Simulation summary

The neutral Sb_As defect (site 1 of 4) in InGa6As4Sb3 [P1] (calculated in a cell of 28 atoms) was studied in r2SCAN, where its mean outward NN displacement Δr around the defect equals 0.132 Å and its maximum atomic displacement in the host lattice equals 0.155 Å.
Within r2SCAN, the neutral V_Al defect (site 1 of 4) in Ga3Al4P6As [Cm] (calculated in a cell of 28 atoms) is found to have a mean outward NN displacement Δr around the defect of 0.008 Å and a maximum atomic displacement in the host lattice of 0.075 Å.
Within r2SCAN, the neutral Ni_Co defect (site 1 of 2) in Co3Ni4Cu [P2/m] (calculated in a cell of 32 atoms) is found to have a mean outward NN displacement Δr around the defect of 0.002 Å and a maximum atomic displacement in the host lattice of 0.017 Å.
Within r2SCAN, the neutral V_Sn defect (site 2 of 2) in beta-LiSn (calculated in a cell of 24 atoms) is found to have a mean outward NN displacement Δr around the defect of -0.019 Å and a maximum atomic displacement in the host lattice of 0.145 Å.
Within HSE06, a neutral S-on-Zn antisite (site 2 of 6) in Zn2STe [Cm] (36-atom cell) is found to have a mean outward NN displacement Δr around the defect of 0.201 Å and a maximum atomic displacement in the host lattice of 0.424 Å.
The neutral Co_Pt defect in CoPtGe2 [P21/m] (calculated in a cell of 32 atoms) was studied in r2SCAN, where its mean outward NN displacement Δr around the defect equals -0.066 Å and its maximum atomic displacement in the host lattice equals 0.135 Å.
Within r2SCAN, the neutral V_Rh defect in TiRh2Al8 [Immm] (calculated in a cell of 33 atoms) is found to have a mean outward NN displacement Δr around the defect of 0.007 Å and a maximum atomic displacement in the host lattice of 0.119 Å.
Within r2SCAN, the neutral Sb_Sn defect (6-fold site) in Ni3Sn2Sb2 [P1] (calculated in a cell of 35 atoms) is found to have a mean outward NN displacement Δr around the defect of -0.013 Å and a maximum atomic displacement in the host lattice of 0.028 Å.
The neutral V_As defect in ordered AlP0.75As0.25 [Amm2] (calculated in a cell of 32 atoms) was studied in r2SCAN, where its mean outward NN displacement Δr around the defect equals -0.161 Å and its maximum atomic displacement in the host lattice equals 0.420 Å.
The neutral V_Ru defect in Zr2RuGa3 [P63/mmc] (calculated in a cell of 36 atoms) was studied in r2SCAN, where its mean outward NN displacement Δr around the defect equals -0.072 Å and its maximum atomic displacement in the host lattice equals 0.079 Å.
Within r2SCAN, the neutral V_In defect (site 2 of 5) in In8N3As5 [Pmm2] (calculated in a cell of 32 atoms) (remark: doubtful: the result may have an error that comes from the set-up or the analysis) is found to have a mean outward NN displacement Δr around the defect of 0.441 Å.
Within r2SCAN, the neutral V_Ca defect in Ca2RhPd [Fm-3m] (calculated in a cell of 32 atoms) is found to have a mean outward NN displacement Δr around the defect of 0.011 Å and a maximum atomic displacement in the host lattice of 0.137 Å.
Within r2SCAN, a neutral Fe vacancy in Ba3Fe2O5Te [P4/mmm] (33-atom cell) (remark: not the ground state) is found to have a mean outward NN displacement Δr around the defect of 0.287 Å and a maximum atomic displacement in the host lattice of 0.344 Å.
Within r2SCAN, the neutral Pt_Ni defect (site 2 of 3) in Ru3PtNi3Ge4 [P3m1] (calculated in a cell of 33 atoms) is found to have a mean outward NN displacement Δr around the defect of 0.083 Å and a maximum atomic displacement in the host lattice of 0.158 Å.
The neutral V_In defect (site 1 of 2) in ordered In0.5Ga0.5S0.75Te0.25 [P3m1] (calculated in a cell of 32 atoms) was studied in r2SCAN+D3(BJ), where its mean outward NN displacement Δr around the defect equals -0.059 Å and its maximum atomic displacement in the host lattice equals 0.746 Å.
Within PBEsol, the neutral Sc_In defect (site 2 of 2) in RbScIn2Cl6 [R3] (calculated in a cell of 40 atoms) is found to have a mean outward NN displacement Δr around the defect of -0.524 Å and a maximum atomic displacement in the host lattice of 1.413 Å.